Computed values

## InAsSSe3 (P1)
r²SCAN results
calculated minimum direct band gap: 1.873 eV

## ZrAuGa (F4̄3m)
r²SCAN results
E_form: -0.66 eV/atom

## YCuS₂ (P3m1), fixed YCuSe₂ cell
M11 results
calculated minimum direct band gap: 7.960 eV

## HfPtSe₂Te₂ (C2/m)
HSE results
density of states N(E) averaged over approximately EF ± 0.4 eV: 0.137 states/eV per atom